Simulation summary

We ran PBE+U on Li3V3NbO8 [C2/m, #12] (under biaxial strain of -3% in the (001) plane) and found that its magnetization M is 0.16 μ_B/atom.

When BaCo2Bi2O8 [R-3] is calculated with r2SCAN, the magnetization M is 0.00 μ_B/atom.

When CoPt2Al [P3m1, #156] (at 10 GPa) is calculated with optB86b-vdW, the magnetization M is 0.29 μ_B/atom.

When GdPd [Cmcm] (-1.5% uniaxial strain along [010], other dimensions held) is calculated with PBEsol, the magnetization M is 3.59 μ_B/atom.